Task: estimate the SevenNet-0 (machine-learned potential) result for Lu2GaAlO6 [C2/m].
Answer: GH 82.80 GPa, Young's modulus E in the Hill approximation 212.9 GPa, highest phonon frequency at q = 0 for the cell used in the calculation 745.2 1/cm, Voigt-Reuss-Hill Poisson ratio ν_VRH 0.285, longitudinal sound velocity vl (polycrystalline) 5.854 km s⁻¹ and transverse acoustic velocity vT in polycrystalline form 3.208 km s⁻¹

Q: What does MACE-MPA-0 (machine-learned potential) give for Cu_Fe in iron (Fe) [Fm-3m] (sublattice concentration 1/27)?
A: The substitution energy E_sub is 0.42 eV.

Q: What does PBE+D3(BJ) give for a sheet of β-gallium(II) selenide [P63/mmc] (thickness of 2 layers)?
A: The directionally averaged hole effective mass (harmonic mean) is 2.217 mₑ.

Q: What does PBE give for an ordered W0.5Mo0.5(100) slab [Cmmm] (film 11.1 angstroms in thickness)?
A: The γ_surf is 3.61 J m-2.

Task: estimate the PBE result for a TaMo(100) slab [Cmmm] (film 8.1 angstroms in thickness).
Answer: average nearest-neighbor distance 2.679 Å, slab thickness between the outermost nuclei 6.295 Å and shortest interatomic distance 2.622 Å

Task: estimate the PBEsol result for the (100) surface of Ni2GaSb [Pmn21] (7.3 Å film).
Answer: vacuum work function 4.59 eV

Task: estimate the r2SCAN result for Zn substituting for Al in Ba2AlTaO6 [Fm-3m] (1 in 4) (remark: doubtful).
Answer: net μ_spin per cell 0.999 μB

Q: What does PBEsol give for neutral v_O in α-quartz germania [P3121] (27 atoms/cell)?
A: The calculated widest DOS gap near the Fermi level EF is 3.155 eV and the calculated HOMO-LUMO energy gap ΔEHL is 3.155 eV.
Measurements on undoped GeO2 (hexagonal, quartz type, P3121) find a band gap of 6.6 eV.

Q: What does HSE06 give for C substituting for N in rock-salt ScN [Fm-3m] (1 in 16) (remark: doubtful)?
A: The net μ_spin per cell is 0.250 μB and the largest single-site spin moment (m_max) is 0.087 μB.

Task: estimate the PBEsol result for a neutral K vacancy in K2CaC2O6 [C2/m] (33-atom cell) (remark: doubtful: it relaxed to a cell whose proportions differ from the given one's by over 8%).
Answer: net μ_spin per cell 0.778 μB and largest single-site spin moment (m_max) 0.041 μB

Q: What does GLLB-SC give for a sheet of GeTiO3 [R-3] (1 monolayer)?
A: The calculated electronic band gap is 3.17 eV.

Q: What does PBE0@PBE give for Y2TaNbO8 [P2]?
A: The calculated electronic band gap is 6.29 eV.

Task: estimate the PBEsol result for a Zn2Ti3O8(0001) slab [R-3m] (film 9.4 angstroms in thickness).
Answer: E_vac − E_VBM 6.81 eV

Task: estimate the PBE result for a Cs4PBr(11-20) slab [R-3m] (film 9.4 angstroms in thickness).
Answer: γ_surf 0.12 J m-2

Q: What does PBE give for Nb_Ti (site 1 of 3) in TaTi3Si4 [Pmmm] (sublattice concentration 1/12)?
A: The cell length a is 3.586 Å, the length of lattice vector b is 4.464 Å, the length of lattice vector c is 7.549 Å, the average distance from the impurity site to the 12 nearest atoms is 2.835 Å and the relative variation of the volume per atom is 0.838 %.

Task: estimate the vdW-DF-C09 result for a TlYS2(11-20) slab [R-3m] (film 5.9 angstroms in thickness).
Answer: γ_surf 1.04 J m-2

Task: estimate the PBE0@PBE result for caesium hydrogen selenate (CsHSeO4) [P21/c].
Answer: calculated electronic band gap 6.69 eV

Task: estimate the WC result for rutile VO2 [P42/mnm] (under +1.6% of biaxial strain in the (001) plane).
Answer: average DOS within approximately ±0.4 eV of the Fermi level 0.507 states/eV per atom, spin polarisation of the electronic states near the Fermi level 77.89 % and largest single-site spin moment (m_max) 1.014 μB

Task: estimate the HSEsol result for Sb_Te (site 2 of 2) in a sheet of ordered GeTe0.75Se0.25 (16.7% Sb doping) (remark: doubtful).
Answer: net μ_spin per cell 0.000 μB and largest single-site spin moment (m_max) 0.000 μB

Task: estimate the r2SCAN result for the (11-20) surface of In3Al2As5 [R3m] (8.4 Å film).
Answer: E_vac − E_VBM 5.35 eV

Task: estimate the PBE result for a CoNiGeSi(001) slab [P21] (film 4.5 angstroms in thickness).
Answer: average DOS within approximately ±0.2 eV of the Fermi level 0.623 states/eV per atom

Q: What does AM05 give for a (11-20) film of TaC (about 8 Å thick)?
A: The vacuum work function is 3.51 eV.

Task: estimate the PET-OMAD-S (machine-learned potential) result for BaSr3Ag8As8 [I4/mmm].
Answer: enthalpy of formation -0.46 eV atom⁻¹

Q: What does SevenNet-0+D3(BJ) (machine-learned potential) give for the (100) surface of tetragonal SrTiO3 [I4/mcm] (8.3 Å film)?
A: The γ_surf is 1.36 J m-2.